Computed values

| compound | space group | functional | shear modulus [GPa] | Young's modulus [GPa] |
|---|---|---|---|---|
| Hf₆Al₆Ga₆ScLa₆Ca₆SbO₄₈ | R-3 | r²SCAN | 72 | 186 |
| Mo2O3 | P-31c | r2SCAN+U | 67 | 179 |
| Li5Nb5Rh5Tl2In3 | C2 | r2SCAN+rVV10 | 67 | 175 |
| Co₁₁Si₂₈ | R-3m | r²SCAN | 70 | 184 |
| MgBe4S5 | P21 | r2SCAN+rVV10 | 51 | 128 |
| Zr₂B₃ | Cmcm | r²SCAN | 186 | 431 |
| IrLi₂ | P6/mmm | r²SCAN | 40 | 104 |
| TcWSiP | Pmm2 | r²SCAN | 132 | 333 |
| TiV4Al2C3 | R-3m | r²SCAN | 146 | 350 |
| KGeTaO₅ | Pna2₁ | r²SCAN | 47 | 115 |
| MgSe2 | Pnnm | r²SCAN | 28 | 71 |
| PdBe2 | I4/mmm | r²SCAN | 74 | 192 |
| Ga₂PtTe₂ | R-3m | r²SCAN | 14 | 37 |
| Re₂Sc₃Ge₃ | P6₃/mcm | r²SCAN | 75 | 194 |
| CrB₃ | R-3m | r²SCAN | 245 | 576 |
| InIr₂Ta₂Sb | I-42d | r²SCAN | 80 | 211 |
| Li2BeSnTe4 | Pc | r2SCAN+rVV10 | 14 | 37 |
| Sc₂Bi₂La₂Sr₃O₇ | I4/mmm | r²SCAN | 37 | 96 |
| CsAg3Hg2SnAs4Se12 | P-42c | r2SCAN+rVV10 | 10 | 27 |
| Zr₂CN | P4/mmm | r²SCAN | 184 | 443 |
| Mn₄CuNaTe₆ | Cm | r²SCAN | 6 | 18 |
| NbIrTi₆O₁₆ | C2/m | r²SCAN | 107 | 280 |
| Cu₃CsSeS₂ | P4₂/mmc | r²SCAN | 23 | 62 |
| NiAs-type SnIr | - | r²SCAN | 63 | 168 |
| LiGe₃Te₄ | Pm-3m | r2SCAN+rVV10 | 20 | 54 |
| Sc₄MnNi₃O₁₂ | P-1 | r2SCAN+U | 84 | 222 |
| CoNiO₂ | R-3m | r2SCAN+U | 93 | 242 |
| BONH₂ | Cc | r²SCAN | 79 | 181 |
| PbSi₂O₆ | P4₂/mnm | r2SCAN+rVV10 | 124 | 319 |
| PtGe2O6 | P-31m | r²SCAN | 142 | 359 |
| BaCaTaN3 | C2/c | r²SCAN | 51 | 134 |
| Cu2ZnTiS4 | I-4 | r²SCAN | 25 | 67 |